Computed values

With r²SCAN, we obtain for orthorhombic AlCdO4V (space group Imma, #74) a density of 5.449 g/cm³, a mean distance to the nearest neighbour of 1.968 Å, a lattice constant a of 5.839 Å, a lattice constant b of 6.025 Å, a lattice constant c of 8.812 Å and a mean distance from Cd to its 4 nearest neighbours of 2.138 Å.
Calculations on rhombohedral AlCV2 (space group R3m, #160) with r²SCAN yield a density of 4.941 g/cm³, a mean distance to the nearest neighbour of 2.186 Å, a lattice constant a of 2.882 Å, a lattice constant c of 19.75 Å and a shortest distance from V to another atom of 2.005 Å. In experiments on AlCV2 (P63/mmc), the density is 4.87 g/cm³ (theoretical density from lattice parameters).
Calculations on monoclinic Se2Zr (space group P21/m, #11) with r²SCAN yield a density of 5.834 g/cm³, a mean distance to the nearest neighbour of 2.707 Å, a lattice constant a of 5.412 Å, a lattice constant b of 3.972 Å, a lattice constant c of 6.935 Å and a β of the conventional cell of 107.9 °. Experiment gives Se2Zr (hexagonal, P-3m1) a density of 5.48 g/cm³.
Calculations on B19′ PdTi with PBEsol yield a density of 8.484 g/cm³, a mean distance to the nearest neighbour of 2.673 Å, a lattice constant a of 2.760 Å, a lattice constant b of 4.518 Å, a lattice constant c of 4.851 Å and a β of the conventional cell of 93.05 °.
With r²SCAN, we obtain for tetragonal C4N2Nb3Ti3 (space group P4mm, #99) a density of 6.538 g/cm³, a mean distance to the nearest neighbour of 2.170 Å, a lattice constant a of 3.103 Å, a lattice constant c of 13.15 Å and a mean distance from the Nb site to its 6 nearest neighbours of 2.193 Å.
With r²SCAN, we obtain for tetragonal AgAl3Ru4Ti2 (space group P4mm, #99) a density of 7.968 g/cm³, a mean distance to the nearest neighbour of 2.592 Å, a lattice constant a of 3.047 Å, a lattice constant c of 15.46 Å and a mean distance from the Ag site to its 14 nearest neighbours of 2.969 Å.
Calculations on Sr3CaSn2O8 (space group Pm) with r²SCAN yield a density of 5.516 g/cm³, a mean distance to the nearest neighbour of 2.190 Å, a lattice constant a of 6.007 Å, a lattice constant b of 3.341 Å, a lattice constant c of 10.02 Å and a β of the conventional cell of 90.35 °.
With r²SCAN, we obtain for cubic MgPtSbZn (space group F-43m, #216) a density of 9.323 g/cm³, a mean distance to the nearest neighbour of 2.865 Å, a lattice constant a of 6.616 Å and a mean distance from the Zn site to its 8 nearest neighbours of 2.865 Å.
With r²SCAN, we obtain for MoIrSi (space group Imma) a density of 12.43 g/cm³, a mean distance to the nearest neighbour of 2.434 Å, a lattice constant a of 4.580 Å, a lattice constant b of 5.123 Å, a lattice constant c of 7.200 Å and a mean distance from the Si site to its 11 nearest neighbours of 2.690 Å.
Calculations on triclinic Hg4SSe7Zn4 (space group P1, #1) with r²SCAN yield a density of 6.728 g/cm³, a mean distance to the nearest neighbour of 2.473 Å, a lattice constant a of 6.814 Å, a lattice constant b of 7.176 Å, a lattice constant c of 8.322 Å and a mean distance from S to its 4 nearest neighbours of 2.466 Å.
With r²SCAN, we obtain for trigonal C3MoSi2 (space group P3m1, #156) a density of 4.658 g/cm³, a mean distance to the nearest neighbour of 1.909 Å, a lattice constant a of 3.100 Å, a lattice constant c of 8.060 Å and a mean distance from the Mo site to its 4 nearest neighbours of 2.041 Å.
Calculations on tetragonal MgRb2S4Si (space group I-42m, #121) with HSE06 yield a density of 2.817 g/cm³, a mean distance to the nearest neighbour of 2.456 Å, a lattice constant a of 8.041 Å, a lattice constant c of 6.411 Å and a mean distance from the Rb site to its 14 nearest neighbours of 3.593 Å.
Calculations on trigonal COTa2 (space group P-3m1, #164) with PBEsol yield a density of 14.57 g/cm³, a mean distance to the nearest neighbour of 2.223 Å, a lattice constant a of 2.919 Å, a lattice constant c of 12.05 Å and a mean distance from the O site to its 6 nearest neighbours of 2.307 Å.
With r²SCAN+rVV10, we obtain for monoclinic CoI6Sn2 (space group C2/m, #12) a density of 5.144 g/cm³, a mean distance to the nearest neighbour of 2.948 Å, a lattice constant a of 16.07 Å, a lattice constant b of 4.277 Å, a lattice constant c of 10.26 Å and a β of the conventional cell of 104.4 °.
Calculations on tetragonal TiW (space group P4/nmm, #129) with r²SCAN yield a density of 11.75 g/cm³, a mean distance to the nearest neighbour of 2.728 Å, a lattice constant a of 3.170 Å, a lattice constant c of 6.516 Å and a mean distance from the Ti site to its 14 nearest neighbours of 2.981 Å.
With r²SCAN+D3(BJ), we obtain for TiPt2Se3Te3 (space group P3m1) a density of 8.258 g/cm³, a mean distance to the nearest neighbour of 2.623 Å, a lattice constant a of 3.802 Å, a lattice constant c of 16.99 Å and a mean distance from the Ti site to its 6 nearest neighbours of 2.765 Å.